With DFT-r2SCAN, we obtain for C10H20MoN2O2 (space group P-1) a bandgap (r2SCAN, SOC not included) of 2.40 eV.

With DFT-r2SCAN, we obtain for Ba2O4Pt (space group I41/acd) a bandgap (r2SCAN, SOC not included) of 0.21 eV.

With DFT-r2SCAN, we obtain for C4H9NOS2 (space group P-1) a bandgap (r2SCAN, SOC not included) of 4.65 eV.

With DFT-r2SCAN, we obtain for LiN3 (space group C2/m) a bandgap (r2SCAN, SOC not included) of 4.14 eV.

Calculations on Li2SiAs2 (space group Ibam) with DFT-r2SCAN yield a bandgap (r2SCAN, SOC not included) of 0.70 eV.

With DFT-r2SCAN, we obtain for C9H11N3O3S2 (space group P-1) a bandgap (r2SCAN, SOC not included) of 3.39 eV.

With DFT-r2SCAN, we obtain for Cl8Hg2PdTl2 (space group C2/m) a bandgap (r2SCAN, SOC not included) of 1.83 eV.

With DFT-r2SCAN, we obtain for O3Sc3Se (space group R-3) a bandgap (r2SCAN, SOC not included) of 0.27 eV.

Calculations on MgO6PtTe (space group P-31c) with DFT-r2SCAN yield a bandgap (r2SCAN, SOC not included) of 2.65 eV.

With DFT-r2SCAN, we obtain for Li2NbSe4Ta (space group P-6m2) a bandgap (r2SCAN, SOC not included) of 0.73 eV.

With DFT-r2SCAN, we obtain for K2O12PtTe3 (space group R-3m) a bandgap (r2SCAN, SOC not included) of 1.70 eV.

Calculations on FK2RbTe (space group P4/mmm) with DFT-r2SCAN yield a bandgap (r2SCAN, SOC not included) of 2.97 eV.

Calculations on Ba3MoO9Sc2 (space group P-3m1) with DFT-r2SCAN yield a bandgap (r2SCAN, SOC not included) of 2.24 eV.

Calculations on C12H9BrCl3NO (space group P-1) with DFT-r2SCAN yield a bandgap (r2SCAN, SOC not included) of 3.59 eV.

With DFT-r2SCAN, we obtain for LiAs (space group P21/c) a bandgap (r2SCAN, SOC not included) of 0.72 eV.

With DFT-r2SCAN, we obtain for Na2ZnPd2O6 (space group C2/m) a bandgap (r2SCAN, SOC not included) of 1.69 eV.